PBEsol predicts that Hf2N2Se (P63/mmc) (remark: without LO-TO splitting) has a highest phonon wavenumber at q = 0 (without LO–TO splitting) of 633 cm^-1.

HSE06 predicts that Li4HF3 (Pm-3m) (remark: without LO-TO splitting) has a highest phonon wavenumber at q = 0 (without LO–TO splitting) of 967 cm^-1.

PET-OMat-S (machine-learned potential) predicts that intermetallic SrMg3Cd2 (P6/mmm) (remark: without LO-TO splitting) has a highest phonon wavenumber at q = 0 (without LO–TO splitting) of 281 cm^-1.

PBEsol gives Mn2N (manganese nitride) (P63/mmc) (+3.6% biaxial strain in the (0001) plane, other dimensions held) (remark: without LO-TO splitting) a highest phonon wavenumber at q = 0 (without LO–TO splitting) of 520 cm^-1.